Computed values

At the MACE-MPA-0 (machine-learned potential) level, ordered In$_{0.2}$Ga$_{0.4}$Al$_{0.4}$Sb (R3m, no. 160) shows a shear modulus (VRH average) of 23.06 GPa, a Young's modulus (Voigt–Reuss–Hill average) of 59.59 GPa, an elastic stiffness c11 of 84.01 GPa, an elastic stiffness c12 of 31.61 GPa, an elastic stiffness c13 of 26.82 GPa and an elastic stiffness c33 of 91.64 GPa. According to DFT-r2SCAN, ordered Na$_{0.5}$Li$_{0.5}$Ta$_{0.5}$Nb$_{0.5}$O$_{3}$ (R3, no. 146) has a shear modulus (VRH average) of 41.32 GPa, a Young's modulus (Voigt–Reuss–Hill average) of 107.2 GPa, an elastic stiffness c11 of 222.8 GPa, an elastic stiffness c12 of 116.4 GPa, an elastic stiffness c13 of 24.19 GPa and an elastic stiffness c33 of 108.5 GPa. At the DFT-PBE level, ordered Sn$_{0.5}$Ge$_{0.25}$Si$_{0.25}$ (R3m, no. 160) shows a shear modulus (VRH average) of 32.12 GPa, a Young's modulus (Voigt–Reuss–Hill average) of 79.28 GPa, an elastic stiffness c11 of 97.53 GPa, an elastic stiffness c12 of 29.55 GPa, an elastic stiffness c13 of 22.08 GPa and an elastic stiffness c33 of 104.9 GPa. According to SevenNet-l3i5 (machine-learned potential), AlCo$_{4}$CuSe$_{8}$ (F-43m, no. 216) has a shear modulus (VRH average) of 26.90 GPa, a Young's modulus (Voigt–Reuss–Hill average) of 72.91 GPa, an elastic stiffness c11 of 111.7 GPa, an elastic stiffness c12 of 69.99 GPa and an elastic stiffness c44 of 31.90 GPa. At the PET-MAD-S 1.6+D3(BJ) (machine-learned potential) level, HgCd$_{3}$Mg$_{2}$Te$_{6}$ (C2, no. 5) shows a shear modulus (VRH average) of 11.37 GPa, a Young's modulus (Voigt–Reuss–Hill average) of 31.10 GPa, a highest zone-center phonon frequency of the computed cell of 268.6 1/cm, a ΔE$_{mix}$ vs. I-4m2 MgHg$_{2}$Te$_{3}$ and I-4m2 MgCd$_{2}$Te$_{3}$ of 0.240 meV per atom, a Hill-averaged Poisson ratio of 0.368 and a longitudinal wave speed c$_{L}$ in a polycrystal of 3.147 km/s. At the SevenNet-l3i5 (machine-learned potential) level, NiCdZnSn (P3m1) shows a shear modulus (VRH average) of 15.35 GPa, a Young's modulus (Voigt–Reuss–Hill average) of 42.37 GPa, an elastic stiffness c11 of 74.83 GPa, an elastic stiffness c12 of 46.06 GPa, an elastic stiffness c13 of 42.39 GPa and an elastic stiffness c33 of 132.3 GPa. According to EAM (force field), Ni$_{3}$CoTa$_{8}$ (P422, no. 89) has a shear modulus (VRH average) of 50.11 GPa, a Young's modulus (Voigt–Reuss–Hill average) of 136.4 GPa, a highest zone-center phonon frequency of the computed cell of 302.8 1/cm, a ΔE$_{mix}$ vs. I4/mcm Ta$_{2}$Co and I4/mcm Ta$_{2}$Ni of 0.325 meV per atom, a Hill-averaged Poisson ratio of 0.361 and a longitudinal wave speed c$_{L}$ in a polycrystal of 3.919 km/s. At the MACE-MPA-0 (machine-learned potential) level, ordered Al$_{0.4}$In$_{0.4}$Ga$_{0.2}$P$_{0.6}$As$_{0.4}$ (Pm, no. 6) shows a shear modulus (VRH average) of 32.65 GPa, a Young's modulus (Voigt–Reuss–Hill average) of 85.35 GPa, a highest zone-center phonon frequency of the computed cell of 410.5 1/cm, a ΔE$_{mix}$ vs. R3m In$_{4}$GaP$_{3}$As$_{2}$ and R3m Al$_{4}$GaP$_{3}$As$_{2}$ of 8.235 meV per atom, a Hill-averaged Poisson ratio of 0.307 and a Vickers hardness predicted by an empirical model of 4.930 GPa.